DFT results

Within RPBE ΔSCF on r2SCAN+rVV10 geometries, a surface W atom (bonded to H and 10 W, and to C of the adsorbate; level with the adsorbate-free surface's top heavy atom; one of 3 alike) beside reacted AlMe3 (split into CH3Al (on W) and 2 × CH3 (on W)) on adsorbate-free W(110) (surface concentration Γ = 0.88 nm⁻²) (remark: its lab check passed, but had no case like this; other products may be lower) is found to have a W 4f7/2 core-electron binding energy (CEBE) from E_F on a scale anchored to one measured line of 31.23 eV and a W 4f7/2 core-level shift with respect to the substrate line of -0.16 eV.